DFT results

the gas-phase dissociative ionization e⁻ + TiEtCl → TiEt⁺ (rearranged) + Cl + 2 e⁻ was studied in ωB97M-V//ωB97X-D3(BJ) (remark: not checked against measurements), where its thermochemical threshold Eth(0 K) equals 10.92 eV.